Simulation summary

formula, space group, system, functional, remark, result
GaCuIrV, -, "(110) slab, about 10 Å thick", DFT (PBEsol), -, calculated bandgap energy 0.0 eV
tetragonal scheelite VBiO4, -, "(1 0 1) surface, 4.7 Å film", r2SCAN+D3(BJ)-ATM, -, EA 3.4 eV
monoclinic Au9Mg2, No. 12, "(0 0 1) surface, 18.7 Å film", hybrid DFT (HSE06), -, calculated bandgap energy 0.0 eV
Ca3Mg4La, P4/mmm, "(110) surface, 11.1 Å film", DFT (r2SCAN), -, DOS within ~0.2 eV of EF 0.995 states/eV per atom
Mg2BrI3, Pm, "sheet, 2 layers", TASK, -, ionization energy 6.8 eV
trigonal Co2RhLa6, No. 162, "(11-20) surface, 13.9 Å film", r2SCAN+rVV10, -, workfunction 2.7 eV
trigonal Y5As3, No. 162, "silicon atom occupying an arsenic lattice site (Si_As), 1 in 18", AM05, -, DOS within ~0.4 eV of EF 0.729 states/eV per atom
monoclinic Mo6Ti2CN3, No. 5, "neutral molybdenum monovacancy (V_Mo) (next to 3 N), 36-atom cell", r2SCAN+SOC, -, DOS within ~0.4 eV of EF 0.491 states/eV per atom
orthorhombic Ag2O3, No. 43, "chromium atom occupying a silver lattice site (Cr_Ag), 1 in 12", PBEsol+U, -, calculated highest occupied to lowest unoccupied eigenvalue gap 0.000 eV
rhombohedral NiPdF6, No. 148, "(10-10) surface, 4.3 Å film", r2SCAN+rVV10, doubtful: it includes the strain energy of another functional's geometry, surface energy 0.9 J m⁻²
CuS2C2O6F6, P-1, "sheet, 2 layers", r2SCAN+D3(BJ), doubtful, electron band mass 3.61 m_0
monoclinic AgBaF6, No. 12, -, DFT (LDA), doubtful, formation energy from the elements -2.3 eV per atom